Calculated properties

## IGZO [P2/m, no. 10], lithium–aluminum defect pair (Li(Zn)–Al(Zn)), cation-ordered cell, minimum-energy defect configuration for every charge state
hybrid DFT (HSE06) results
remark: the supercell may bias an open shell's anisotropy; not checked against measurements
change in formation energy at a hydrostatic volume change of -1.5% (charge +1, Fermi level at the valence band top): -72 meV
change in formation energy at a hydrostatic volume change of +1.5% (charge +1, Fermi level at the valence band top): 61 meV
change in formation energy at -2% biaxial strain in the (001) plane (charge +1, Fermi level at the valence band top): -286 meV
change in formation energy at +2% biaxial strain in the (001) plane (charge +1, Fermi level at the valence band top): 241 meV
change in formation energy at -1% strain under uniaxial stress along [100] (charge +1, Fermi level at the valence band top): -31 meV
change in formation energy at +1% strain under uniaxial stress along [100] (charge +1, Fermi level at the valence band top): 29 meV

## the 180° domain wall on (31-40) in wurtzite InN, an IDB* with a kink every 3½ cells, whose step moves those kinks, at +4% biaxial strain across the polar axis
r2SCAN+rVV10 results
remark: not checked against measurements; one structure has almost no gap
wall energy: 189.5 mJ/m²
barrier for the whole wall to move one step: 57.8 mJ/m²

## initially bare wurtzite ZnO(10-10), after adsorbing 17.9 H per nm², 1.34 nm² cell
r2SCAN+rVV10 results
remark: a rebuilt layer, which a real surface needn't reach; from a provisional projection
mean H-O ICOHP (added H bonded to 1 O): -9.37 eV
mean H-O bond order ICOBI (added H bonded to 1 O): 0.77

## ruthenium [P63/mmc, no. 194], under uniaxial tension along [10-10], all other stress components relaxed
DFT (r2SCAN) results
remark: not checked against measurements
engineering tensile strain at the peak stress: 15 %

## an extra N atom in amorphous TiSi, mean over cells, no tunneling
RPBE + harmonic transition-state theory on rescaled r2SCAN geometries and vibrations results
remark: not checked against measurements; a site's energy may be too low, if the glass itself settled; mostly host atoms move at a saddle, so the prefactor is poor; for H in metallic glasses such barriers are mostly above the measured ones; a learned potential made the glass; may be off by several orders of magnitude
log10 of the diffusivity in m²/s (25 °C): -42.6
log10 of the diffusivity in m²/s (100 °C): -35.4
log10 of the diffusivity in m²/s (400 °C): -22.6

## RhCl2* + H* → RhCl* + HCl* on Si-terminated RhSi(011) (MnP-type, b < a < c)
RPBE//rev-vdW-DF2 results
remark: this method puts whole depositions too far uphill
reaction energy (each species adsorbed separately): 0.66 eV

## gaseous iodomethane (CH3I), C atom (bonded to 3 H and I), molecule in vacuo
r2SCAN ΔSCF on r2SCAN+rVV10 geometries results
core-level C 1s binding energy (from the vacuum level, calibrated to one measured line): 291.66 eV
core-level C 1s binding-energy shift (relative to C bonded to 4 H in gaseous CH4): 0.82 eV
initial-state part of the C 1s shift (relative to C bonded to 4 H in gaseous CH4): 1.86 eV
final-state (screening) part of the C 1s shift (relative to C bonded to 4 H in gaseous CH4): -1.04 eV

## Se diffusion along the Σ5(310)[001] STGB in fcc Ag
DFT (r2SCAN) results
remark: this method missed its lab check; may depend on the cell's width
activation energy including any defect formation (along [001]): 0.59 eV
activation energy in the easiest direction minus the bulk's: -0.62 eV
activation energy in the easiest direction minus the bulk's, plus the segregation energy: -1.13 eV

## gas-phase fragmentation of the SnCl(NH2)2⁻ anion to SnCl(NH2)⁻ and neutral NH2
ωB97M-V//ωB97X-D3(BJ) results
remark: not checked against measurements
dissociation energy at 0 K: 3.11 eV

## the reaction Ni(CH2CHCH2)2(g) + 2 SiH3N(CH3)2(g) → NiSi2(s) + 2 CH3NCH2(g) + 3 C2H2(g) + 6 H2(g)
rev-vdW-DF2 results
remark: this method missed its lab check, putting depositions too far uphill
electronic reaction energy: 7.73 eV
reaction free energy with each gas at 1 bar (200 °C): 1.66 eV
reaction free energy with each gas at 1 bar (300 °C): 0.61 eV
reaction free energy with each gas at 1 bar (400 °C): -0.45 eV

## bare Mo(110) surface, reaction MoCl5 → MoCl4* + Cl* at a full inhibitor layer of bis(dimethylamino)dimethylsilane (bound by SiMe2(NMe2)2 → SiC6H17N2* + ½ H2; 2.0 per nm²), less one molecule per cell,, 1.54 nm² supercell
rev-vdW-DF2//r2SCAN+rVV10 results
remark: not checked against measurements; other bonds change too
reaction energy (from the separated reactants to the adsorbed products): -6.67 eV

## freestanding (100)-oriented HfO2 thin film 2 cation layers thick, cut from the ferroelectric orthorhombic Pca2_1 phase, polar c axis, bare surfaces
PBEsol on r2SCAN+rVV10 geometries results
remark: not checked against measurements
energy of the crystal that it was cut from relative to the bulk monoclinic (P21/c) phase: 60.0 meV per cation